First-principles data

We ran HSE06 (partly with r2SCAN force constants) + T-matrix and Boltzmann transport on C on Ga's site in β-Ga2O3 [C2/m] (tetrahedral Ga site, charge +1, C relaxed off the site, no free-carrier scattering, averaged over directions) (remark: the same calculation in r2SCAN missed its lab check on dopants that give free carriers; the defect's scattering is probably a little low) and found that its lattice thermal conductivity at room temperature for a defect concentration of 1 × 10¹⁷ cm⁻³ is 16.2 W m-1 K-1, its phonon heat conductivity for 1 × 10¹⁸ defects per cubic centimetre at room temperature is 16.2 W m-1 K-1, its lattice thermal conductivity (LTC) with 1 × 10^19 defects/cm^3 at room temperature is 15.8 W m-1 K-1, its κ_L at room temperature with 1 × 10²⁰ defects/cm³ is 13.1 W m-1 K-1 and its κ_lat(300 K) at a defect concentration of 1×10²¹ cm⁻³ is 7.17 W m-1 K-1.
We ran PBE0-D3(BJ)//ωB97X-D3(BJ) on the Cl-loss channel forming Hf(NH₂)₂⁻ in DEA to gaseous HfCl(NH₂)₂ (remark: not checked against measurements) and found that its minimum energy thermochemically required for the reaction at 0 K is 5.12 eV.
We ran r2SCAN+rVV10 on Si₀.₅Ge₀.₅(100)-(2×1) precovered with 1 ML Cl (one per dimer atom), after adsorptive uptake of 19.6 O/nm² (A = 1.23 nm² per surface cell) (remark: a rebuilt layer, which a real surface needn't reach; one random arrangement of the alloy; this method missed its lab check on level shifts) and found that its modification-induced vacuum level shift, measured against the potential deep inside the slab is -0.39 eV.
When lanthanum-substituted HfO₂ in the polar oIII phase (Pca2_1, 12.5 cat.% dopant aggregated on neighboring cation sites, compensated by V_O on 3.12% of the O sublattice) (zero stress, Hf₂₈La₄O₆₂ supercell, single domain, axis 1 ∥ long axis, axis 3 ∥ P (fluorite reference)) is calculated with r2SCAN (remark: not checked against measurements; the polar phase is strongly distorted; functionals disagree widely), the piezoelectric coefficient e33 is -0.84 C/m2.
When a C atom (in a molecule with no bond to the surface; bonded to 3 H and C) of intact adsorbed MeCHO on (101) surface of α-cristobalite SiO₂ with a single-silanol density of 4.9 nm⁻² (adsorbate coverage of 0.61 per nm²) is calculated with r2SCAN ΔSCF on r2SCAN+rVV10 geometries (remark: not checked against measurements; at best metastable, as a reacted form is lower), the core-level C 1s binding-energy shift (relative to C bonded to 3 H and C in gaseous MeCHO) is -0.03 eV, the initial-state part of the C 1s shift (relative to C bonded to 3 H and C in gaseous MeCHO) is 0.74 eV and the final-state (screening) part of the C 1s shift (relative to C bonded to 3 H and C in gaseous MeCHO) is -0.77 eV.
We ran DD-PBE0 on r2SCAN geometries on an extra K atom in amorphous silicon oxycarbide with 9% C and no H (charge +1, Fermi level at mid-gap, mean over cells' lowest sites) (remark: not checked against measurements; the glass is a bond-switching model) and found that its insertion energy relative to an isolated K atom is -3.31 eV.
When the reaction H2* → 2 H* on Ru(10-15) precovered with 2.4 (EtCp) per nm² (1.69 nm² cell) is calculated with RPBE//rev-vdW-DF2 (remark: it may split as it lands), the activation energy from the adsorbed reactant is 0.26 eV.
We ran r2SCAN on substitutional Ga on the Zr site (GaZr) in monoclinic zirconium(IV) oxide (q = -1) (remark: such values missed their lab check, which had only other elements) and found that its defect-induced change in the 3d binding energy of one zirconium atom 3.2 Å from the center of the defect (initial-state model, relative to the perfect crystal) is -0.28 eV, its Zr 3d core-electron binding energy shift ΔCEBE referenced to defect-free bulk (initial-state model, mean of 2 atoms at a distance of 3.4 Å from the defect centre) is -0.21 eV, its initial-state ΔBE(Zr 3d) w.r.t. perfect crystal (one atom at r = 3.5 Å from defect center, 3rd highest value of 3 site types at this r) is -0.36 eV, its initial-state Zr 3d core-level binding energy shift relative to the pristine crystal for an atom 3.5 Å from the defect center (2nd highest value among 3 inequivalent site types at that distance) is -0.27 eV, its initial-state Zr 3d core-level binding-energy shift relative to the perfect crystal (single atom 3.5 Å from the defect center, highest value among 3 inequivalent sites at that distance) is -0.18 eV and its defect-induced change in the 3d binding energy of one zirconium atom 3.7 Å from the center of the defect (initial-state model, relative to the perfect crystal) is -0.33 eV.
When a free-standing (001) film of 10 cation layers cut from rutile (P42/mnm) TiO2 (in-plane lattice relaxed, with areas as cut, bare) is calculated with PBEsol on r2SCAN+rVV10 geometries (remark: not checked against measurements), the surface energy σ (mean of both faces) is 1.31 J m⁻² and the magnitude of the vacuum-level offset between the two faces is 0.00 eV.
We ran ωB97M-V//r2SCAN+rVV10 on AlCl₃ on the clean bixbyite Y₂O₃(111) surface (0.52 intact molecules per nm²) (remark: not checked against measurements; counts from the monomer, though the vapour can be largely dimers; at best metastable, as a reacted form is lower in r2SCAN+rVV10) and found that its adsorption energy (negative if bound) is -4.16 eV.
We ran B3LYP-D4/C-PCM on the first transition state in the aqueous cleavage of the Si-H bond of Si(SiH3)(NH2)(OH)-H (a cluster model of silicon with nitrogen) by HF (3 further explicit waters, etchant at 1 mol/L, associative path; at this point: Si-F forms and Si-O forms) and found that its internuclear distance of the scissile Si–H bond to the leaving group is 1.478 Å and its abs(ν_imag) is 165 cm^-1.
We ran HISS on the Au-In pair (AuSi–InSi) in diamond cubic elemental silicon [Fd-3m] (spin magnetic moments of 1 and 2 μB in charge states +1 and 0, respectively) (remark: the spin is unsure; such values missed their lab check) and found that its vertical luminescence energy for conduction-band electron capture, initial defect charge +1 is 1.07 eV, its vertical photoionization energy for electron emission from charge state 0 is 1.27 eV, its vertical transition energy for radiative hole capture, initial charge state 0 is 0.15 eV and its vertical photoionisation energy for hole release from charge state +1 is 0.35 eV.
We ran scalar-relativistic LDA on an isolated pair of neutral H and Al atoms (lowest electronic state found, classical scattering by the repulsive part of the potential, by centre-of-mass energy) (remark: not checked against measurements) and found that its diffusion cross section at 100 eV is 0.636 Å², its diffusion cross section at 300 eV is 0.225 Å² and its diffusion cross section at 1000 eV is 0.0631 Å².
When oxygen vacancy defect in an amorphous Al₂O₃ capacitor with top and bottom Pt(111) electrodes (9.0 angstrom from the electrode's outer atomic plane at interface no. 2, inside non-crystalline Al₂O₃, bonding partners 3 Al, 9.9×10¹³ per square centimetre) is calculated with HSE06 (remark: one site in one model; run without spin), the defect-induced gain in Bader electrons of the electrode is 1.35 and the shortest Al-Al distance across the vacancy is 3.23 Å.
We ran CCSD(T)//ωB97X-D3(BJ) on the gas-phase ion-pair formation e⁻ + Si(CF3)2 → Si(CF3)⁺ (rearranged) + CF3⁻ + e⁻ (remark: not checked against measurements) and found that its minimum energy thermochemically required for the reaction at 0 K is 7.79 eV.
When one Cr atom on free-standing monolayer h-BN with a four-atom hole (one N and its three neighbours) whose 6 rim atoms are replaced by O is calculated with RPBE on r2SCAN+rVV10 geometries (remark: not checked against measurements), the barrier to cross the sheet from its landing position is 0.80 eV.